First-principles data

CCHCHCHC* dissociation into CHCHC* and CHC* on O-precovered Rh(211) (5.6 O/nm²) (A = 1.07 nm²) was studied in r2SCAN+rVV10//rev-vdW-DF2 (remark: the same calculation in rev-vdW-DF2 missed its lab check on clean surfaces' barriers; the layer rearranges into a higher form than its reference, and a lower one may exist; the search may have missed a lower arrangement of the layer; the slab's lower magnetic state isn't used), where its activation barrier from the adsorbed reactant equals 1.69 eV, its reverse activation barrier from the separately adsorbed products equals 0.94 eV and its energy of the transition state less that on the clean surface, both relative to the gas equals 1.16 eV.
Within r2SCAN+rVV10, wurtzite AlN co-doped with Sr (4.17% of cation sites) and Ti (4.17% of cation sites) (zero stress, single Al44Sr2Ti2N48 SQS, lowest-energy unconstrained switching path found, 48 f.u. reversed) (remark: not checked against measurements) is found to have a switching barrier of 81.1 meV per formula unit.
Within r2SCAN on r2SCAN+rVV10 geometries, an F atom (in F6W; bonded to W, and to 2 Zn of the surface) of reacted WF6 (split into F5W (on O and Zn) and F (on Zn)) on fluorinated w-ZnO(10-10), 11.9 F nm⁻² (areal coverage of 0.75 per square nanometer) (remark: the surface is metastable, as it has a lower form; other products may be lower) is found to have a Bader charge of F (ground state) of -0.76 e, a Bader charge of F (with the core hole, counting its charge) of -0.05 e and an adsorbate's gain of Bader electrons with the core hole (which overstates the charge transfer) of 0.22.
Within r2SCAN+rVV10, halite-structured Zn0.67Mg0.33O with a cation-site Li occupancy of 8.33% and compensating oxygen vacancies making up 4.17% of the O sublattice (fully relaxed, single Zn28Mg16Li4O46 SQS) (remark: this method missed its lab check) is found to have an energy relative to the wurtzite phase of -35.4 meV per formula unit.
Sn on Ti's site in Ti2AlN (P63/mmc) was studied in r2SCAN (remark: not checked against measurements), where its solution energy (against bulk Sn and bulk Ti) equals 3.99 eV.
an As dangling bond backed by one As atom, one Ga atom and one In atom near the Al2O3 interface with the As-terminated (001) face of In0.5Ga0.5As (1.3 Å into the In0.5Ga0.5As from interface 1, the upper As-terminated (001) face of In0.5Ga0.5As against Al2O3, total charge 0, reaction: among the atoms of As-H + HCl, a step that breaks As-H and As-H and forms H-H) was studied in HSE06 (remark: one path at one site in one model; not checked against measurements), where its reaction energy (final less initial state) equals 0.90 eV.
the second transition state in the aqueous cleavage of the Ti-N bond of TiF3-NHTi(OH)3 (a cluster model of the oxidised surface of a nitride of Ti) by HF2⁻ (3 further explicit waters, etchant at 1 mol/L, a path on which the metal first binds the new group; at this point: Ti-N breaks) was studied in B3LYP-D4/C-PCM, where its Ti-N distance (bond to the leaving group) equals 3.128 Å and its magnitude of the imaginary frequency equals 62 cm-1.
Within LAK, platinum cobaltate (R-3m, rhombohedral) (remark: not checked against measurements) is found to have a Fermi surface area summed over both spins of 13.6 Å⁻², a mean Fermi velocity of 11.0 ×10⁵ m/s and a density of states at the Fermi level of 0.0785 states/(eV atom).